Computed values

[DFT (LDA)] Ga3N2P (P3m1), Ge substituting for Ga (site 3 of 6), 1 in 18: density of states within about 0.4 eV of the Fermi level = 0.111 states/eV per atom